- Ti3SeBr4Cl3 [P3]: r²SCAN+U+rVV10 principal EFG component V_zz at the Ti site 6.92 ×10²¹ V/m², Ti quadrupolar asymmetry parameter η_Q 0.35, modulus of the titanium nuclear quadrupole coupling e²Qq/h 41.3 MHz, highest ν_NQR(Ti) 8.75 MHz, principal EFG component V_zz at the Se site -1.09 ×10²¹ V/m², Se quadrupolar asymmetry parameter η_Q 0.00
- ZrTi2Ni4As4 [#6]: r2SCAN single-crystal elastic constant C44 74.3 GPa, single-crystal elastic constant C55 61.5 GPa, single-crystal elastic constant C66 80.7 GPa, single-crystal elastic constant C15 -0.7 GPa, single-crystal elastic constant C25 6.4 GPa, single-crystal elastic constant C35 10.7 GPa
- Sb2AsSe2 [#12]: r²SCAN+rVV10 single-crystal elastic constant C46 2.2 GPa
- ScSi4B18C [#12]: r2SCAN principal EFG component V_zz at the Sc site 1.71 ×10²¹ V/m², Sc quadrupolar asymmetry parameter η_Q 0.30, modulus of the scandium nuclear quadrupole coupling e²Qq/h 9.10 MHz, highest ν_NQR(Sc) 1.93 MHz, principal EFG component V_zz at the C site 1.62 ×10²¹ V/m², C quadrupolar asymmetry parameter η_Q 0.02
- Hf5Co2Ir [#140]: r2SCAN plasma frequency 2.43 eV, Fermi velocity v_F (rms) 2.37 ×10⁵ m/s, λ × ρ_0 20.9 ×10⁻¹⁶ Ω m², ω_p,min 2.39 eV, largest intraband plasma frequency 2.53 eV, figure of merit ρλ along the optimal transport axis 20.1 ×10⁻¹⁶ Ω m²
- Co2(SeO3)F2 [Pnma]: r²SCAN+U energy separation to the next valence band of the same spin 0.00 eV
- CeAsS [Pnma]: r2SCAN mean energy of the filled arsenic 4p states measured from the Fermi level -3.12 eV, S 3p orbital occupancy per atom 4.6, mean energy of the filled sulfur 3p states measured from the Fermi level -3.38 eV
- Zr2W4Zn3C3 [#15]: r2SCAN N(E_F) including spin-orbit coupling 0.38 per eV per atom, cohesive energy including spin-orbit coupling 6.02 eV per atom